When V5NiGe4 (space group Pm) is calculated with GGA-PBEsol, the mean atomic volume is 14.8 Å3/atom.

When hexagonal La5ZnPb3 (space group P6_3/mcm, no. 193) (+1.6% biaxial strain parallel to (0001)) is calculated with r²SCAN, the mean atomic volume is 33.0 Å3/atom.